| formula | symmetry | system | method | remark | result |
|---|---|---|---|---|---|
| bare a-HfO2 slab | - | reaction Hf(acac)4* + 4 H* (on O) → Hf vacancy holding 4 H + Hf(acac)4(g) at a top Hf atom (originally bonded to 5 O), 1.19 nm² surface cell | HSE06-D3(BJ)//r2SCAN+rVV10 | not checked against measurements; a state may be metastable; crowded by its periodic images; one patch of a glass that a learned potential made | etch product desorption energy 3.11 eV |
| α-cristobalite SiO2(101) with 4.9 single Si-OH groups per nm² | - | reaction O-Co(C5H5)* + H2O → O-Co(OH)* + CpH (co-reactant's ligand exchange; following O-H* + CoCp2 → O-Co(C5H5)* + CpH; the grafted Co is bonded to one O and one OH of the surface), 1.63 nm² surface cell | RPBE//r2SCAN+rVV10 | not checked against measurements; the reference surface isn't in its lowest form; the reference surface relaxed to a lower form | reaction energy from separated reactants to separated products 0.56 eV; overall reaction energy at the best site found, separated reactants to separated products 0.45 eV; reaction energy from separated reactants to adsorbed products, before desorption 0.25 eV; energy needed to release the adsorbed product into the gas phase 0.32 eV |
| Ta(NtBu)(NEt2)3 adsorbed on bare Ru(0001) | - | molecularly adsorbed at 0.63 per nm² | vdW-DF2 | the same calculation in r2SCAN+rVV10 missed its lab check | E_ad (negative values indicate attraction to the surface) -0.74 eV |
| the reaction Mo(CO)(NO)* → Mo(NO)* + CO* on Mo(111) | - | - | RPBE//rev-vdW-DF2 | - | activation energy (E_a) relative to the adsorbed reactant state 0.58 eV |
| clean W(110) compared with amorphous SiO2 with an OH density of 4.1 nm⁻² | - | initial uptake of MoCl5 after the inhibitor dichlorodimethylsilane (100 Pa; a layer with a one-molecule gap in each cell wherever it stays), precursor partial pressure 10 Pa | transition-state theory on optB88-vdW//r2SCAN+rVV10 (no better than guessing on published processes) | r2SCAN+rVV10 missed its lab check on sticking probabilities; first steps on ideal surfaces, not a film's selectivity; one patch of a glass that a learned potential made; the slab has a lower form; this approach missed its lab check on selectivity; uptake on SiO2 may be too low; uptake on W(110) may be too high | log10 uptake rate on W(110) minus log10 uptake rate on SiO2 at 250 °C 0.0; log10 uptake rate on W(110) minus log10 uptake rate on SiO2 at 400 °C 5.6 |
| GaCl3 adsorbed on fluorinated bixbyite In2O3(111) with 10.1 F per nm² | - | molecularly adsorbed at 0.56 per nm² | r2SCAN+rVV10 | one of several forms of this termination; a bond of the surface opens | net atoms-in-molecules (Bader) charge on the adsorbate 0.10 e; adsorption-induced change in vacuum level, ΔE_vac 0.22 eV |
| non-crystalline SiBCN with 8 atom % H (represented by Si28B24N54C8H10) | - | reaction Si-N + H2O → Si-OH + H-N of one molecule with one Si-N bond, arithmetic mean across 3 typical bonds | r2SCAN+rVV10 | this method missed its lab check on reaction energies; the glass is a bond-switching model; this glass's gap and easiest reactions may be those of defects; many such bonds gave no path; at some sites the attacked bond doesn't fully break | overall reaction energy from the free gas molecule and guest-free glass to the product (negative if downhill) 0.79 eV |
| Al3Ti | I4/mmm | Ti on Al's site, site of multiplicity 2 and symmetry 4/mmm, D022 structure | PBEsol + dilute-defect thermodynamics with r2SCAN vibrations | not checked against measurements | log10 of the equilibrium defect concentration per lattice site at 400 °C in the stoichiometric crystal -9.3; log10 of the equilibrium defect site fraction (per lattice site) at 400 °C, 0.2 at.% Al excess -15.9; log10 of the equilibrium defect site fraction (per lattice site) at 400 °C, 0.2 at.% Ti excess -2.7 |
| reactant complex of the gas-phase protolysis MoO2Cl2 + CH3CH(CH3)OH → MoO2(CH3CH(CH3)O)Cl + HCl | - | singlet state | PBE0-D3(BJ)//ωB97X-D3(BJ) | not checked against measurements | H_rel (298 K, separated reactants as zero) -44.9 kJ mol⁻¹ |
| amorphous InGaZnO4 quenched at 270 K/ps | - | O atom (bonded to 1 In and 3 Zn; 2.47 Å from the defect) at interstitial H (charge -1; as H on metal; nearest metals Ga at 1.7 Å, Zn at 1.8 Å, Zn at 2.6 Å, In at 3.0 Å and Ga at 3.1 Å) | r²SCAN | not checked against measurements; a learned potential made the glass; usually not the lowest form at this charge; without the cell's charged background, about 0.2 eV higher per unit of positive charge; with the core hole its sign may differ | initial-state O 1s binding energy relative to the average for oxygen in the defect-free film -0.20 eV; O 1s binding energy shift in the initial-state approximation, relative to the same atom without the defect -0.24 eV |
| the gas-phase dissociation AsOCl2 → AsOCl + Cl | - | - | ωB97M-V//ωB97X-D3(BJ) | not checked against measurements | bond dissociation energy at 0 K 1.25 eV |
| first transition state in the aqueous cleavage of the Si-O bond of Si(OH)-O at a corner of the cube Si8O12, whose other corners bear H (a cluster model of SiO2) by F⁻ | - | 3 further explicit waters, etchant at 1 mol/L, associative path; at this point: Si-F forms | B3LYP-D4/C-PCM | - | distance between the central Si and the leaving O 1.676 Å; unsigned wavenumber of the imaginary mode 82 cm^-1; incipient Si–F bond length 2.748 Å; bond angle between the attacking and departing groups 177 deg |
| Te + Tl system (two neutral atoms in free space) | - | lowest electronic state found, head-on collision, vs. center-of-mass energy | scalar-relativistic LDA | not checked against measurements | apsis of the collision at 300 eV 1.039 Å; apsis of the collision at 1000 eV 0.779 Å; apsis of the collision at 3000 eV 0.573 Å |
| an isolated pair of neutral Pt and Hg atoms | - | lowest electronic state found, the interaction energy over the bare nuclei's repulsion | scalar-relativistic r2SCAN | not checked against measurements; lacks spin-orbit coupling, which matters here | screening function φ(2 Å) 5.69e-05; screening function φ(2.2 Å) 4.68e-07; screening function φ(2.4 Å) -2.07e-05 |
| pristine (0001) facet of α-phase Al2O3 | - | surface Al atom (bonded to 3 O, and to N of the adsorbate; 0.3 Å above the adsorbate-free surface's top heavy atom) beside intact adsorbed HNMe2, 0.73 nm⁻² coverage | r2SCAN ΔSCF on r2SCAN+rVV10 geometries | - | Al 2p3/2 CLS relative to the substrate component -0.51 eV; Al 2p3/2 BE shift from the substrate line (initial-state part only) -0.86 eV; final-state term of ΔE_B(Al 2p3/2) relative to the substrate peak 0.35 eV |
| non-crystalline In–Ga–Zn oxide with [In]:[Ga]:[Zn] = 2:3:1 | - | O atom (bonded to 1 In, 2 Ga and 1 Zn at 1.85 to 2.29 Å), quenched structure 2, no defects | LAK on r2SCAN geometries | such values missed their lab check; a learned potential made the glass | electric quadrupole coupling constant C_Q of the O-17 nucleus -2.32 MHz |
| bare AlN (10-10) substrate | - | C atom (bonded to H and 2 C; C-C 1.39 Å) of intact adsorbed pyridine, 1.08 nm⁻² coverage | r2SCAN ΔSCF on r2SCAN+rVV10 geometries | its lab check passed, but had no case like this; less sure, as electrons probably drifted into a level that the hole pulls down | C 1s BE (vs. E_vac of the adsorbate-free surface, one-point calibration to experiment) 291.16 eV |
| an O vacancy holding one H in amorphous In-Ga oxide (In:Ga = 3:1) | - | charge +1, with H bonded to In at 1.92 Å, In at 2.14 Å, and 2.52 Å from the nearest O | r²SCAN | a learned potential made the glass; this method's wavenumbers just missed their lab check | highest harmonic wavenumber of H 1234 cm^-1; Bader charge of the hydrogen atom -0.49 e |
| Ga-Zn-O in the amorphous phase (Ga:Zn at. ratio 1:2) | - | O atom (bonded to 2 Ga and 2 Zn; to 2 Ga and 1 Zn without the defect; 2.66 Å from the defect) at an O vacancy holding two H (charge 0; as two H on metals; the missing O was bonded to 2 Ga and 1 Zn; nearest metals Ga at 1.8 Å, Zn at 2.0 Å, Zn at 2.5 Å, Zn at 2.6 Å and Zn at 3.5 Å) | r²SCAN | not checked against measurements; a learned potential made the glass; includes a lasting rearrangement of the glass; with the core hole its sign may differ | initial-state O 1s binding energy relative to the average for oxygen in the defect-free film 0.12 eV; O 1s binding energy shift in the initial-state approximation, relative to the same atom without the defect -0.27 eV |
| an O vacancy with added H near the interface of amorphous Al2O3 on amorphous InGa3Zn2O8 | - | 1.1 Å into the amorphous InGa3Zn2O8 from interface 1 | HISS | one site in one model; a lower structure may be missing; the passivant doesn't stay bonded at the defect; includes a wider rearrangement of the stack; not checked against measurements | E_b(H) at constant q = +2 (vs. free H atom, E_b > 0 means bound) 1.67 eV |
| diamond cubic Si | Fd-3m | Zn on Si's site, net spin 2 μB at charge 0 and 1 μB at charge -1 | HISS | the spin is unsure; such values missed their lab check | E_rel (q = 0, from the q = -1 geometry) 0.15 eV; HR factor, q = 0, starting at the q = -1 geometry 7.4; effective phonon energy ħΩ in charge state 0, along the 0/-1 configuration coordinate 20 meV; E_rel (q = -1, from the q = 0 geometry) 0.20 eV; HR factor, q = -1, starting at the q = 0 geometry 7.7; effective phonon energy ħΩ in charge state -1, along the 0/-1 configuration coordinate 26 meV |
| cubic Cu2O (copper oxide) | Pn-3m, cubic | Sr atom occupying a Cu lattice site, chemical potentials referenced to the elemental phases | rev-vdW-DF2 with HSE06 band edges | not converged with the cell's size; not checked against measurements | defect formation enthalpy with the Fermi energy at midgap -2.59 eV; preferred defect charge q with the electron chemical potential at mid-gap 1 e |
| Cu (111), bare | - | isopropoxodimethylaluminium adsorbed on a full inhibitor layer of butanethiol (bound by BuSH → C4H9S* + ½ H2; 6.1 per nm²), less one molecule per cell,, 1.48 nm² supercell | optB88-vdW//r2SCAN+rVV10 | not checked against measurements; the inhibitors move aside, over an unknown barrier | E_ads of the molecule (negative = bound) -0.95 eV |
| amorphous Ga2O3 | - | Ga atom (with a share of the trapped electrons; neighbours O at 1.87, 1.88 and 1.95 Å; nearest metal Ga at 2.44 Å; 1.71 Å from the defect) at an O vacancy holding one H (charge -1; as H on metal; the missing O was bonded to 3 Ga; nearest metals Ga at 1.5 Å, Ga at 1.7 Å, Ga at 2.2 Å, Ga at 2.9 Å and Ga at 3.4 Å) | HSE06 ΔSCF on r2SCAN geometries | not checked against measurements; a learned potential made the glass; metals trap two of the electrons, and in HSE06 such forms are almost never as stable as charge +1; includes a lasting rearrangement of the glass; without the cell's charged background, about 0.2 eV higher per unit of positive charge | Ga 2p BE shift vs. mean Ga BE of the defect-free film -0.55 eV |